1. K2Zn6O7 [P42/mnm, #136]: r2SCANh (remark: without LO-TO splitting) highest zone-center phonon 756 cm⁻¹
2. CaO3 [Aea2, #41]: G0W0 from r2SCAN theoretical least direct gap by G0W0 with spin-orbit coupling 6.03 eV, theoretical excess of the least direct gap over the band gap by G0W0 with spin-orbit coupling 0.00 eV
3. AgMg2AlTe4 [I-4]: HSE06 hybrid DFT theoretical least direct gap 2.51 eV
4. BiCdO3 [R3, #146]: Boltzmann equation in r2SCAN share of the lattice thermal conductivity that is tunnelling between modes at 300 K by the Boltzmann equation in r2SCAN 14.00 %, ratio of the best direction's lattice thermal conductivity to the worst's at 300 K by the Boltzmann equation in r2SCAN 1.36, lattice thermal conductivity in its worst direction at 300 K by the Boltzmann equation in r2SCAN 2.27 W/(m K), mean width of the phonons, as a share of their frequency, at 300 K by the Boltzmann equation in r2SCAN 4.80 %, mean lattice thermal conductivity in r2SCAN at 300 K 2.81 W/(m K)
5. ordered GaAs0.75P0.25 [P-43m, #215]: G0W0 from r2SCAN (with r2SCAN's spin-orbit coupling added) theoretical least direct gap by G0W0 with spin-orbit coupling 1.71 eV, theoretical excess of the least direct gap over the band gap by G0W0 with spin-orbit coupling 0.00 eV
6. PbY2Te4 [P2/m, #10]: r2SCAN meta-GGA lattice thermal conductivity along a at 300 K by the Boltzmann equation in r2SCAN 1.12 W/(m K), lattice thermal conductivity along b at 300 K by the Boltzmann equation in r2SCAN 1.46 W/(m K), lattice thermal conductivity along c at 300 K by the Boltzmann equation in r2SCAN 0.99 W/(m K), free path beyond which half of the heat is carried at 300 K by the Boltzmann equation in r2SCAN 18.4 nm, mean lattice thermal conductivity with one isotope of each element at 300 K by the Boltzmann equation in r2SCAN 1.15 W/(m K), share of the heat-carrying phonons' scattering that is by four-phonon collisions at 300 K by the Boltzmann equation in r2SCAN 11.2 %
7. Ge(NH2)2F2 [C2/m]: HSE06 hybrid DFT theoretical band gap 5.7 eV
8. TlTeS(100) [P1, #1]: r2SCAN+rVV10 surface energy 0.3 J/m²